First-principles data

compound  system  method  remark  density of states within about 0.2 eV of the Fermi level [states/eV per atom]
MgPt$_{2}$In  thin film exposing the (100) face, about 8 Å thick ({110} on the underlying tetragonal axes), with Sn for the outermost In  HSE06  doubtful  0.274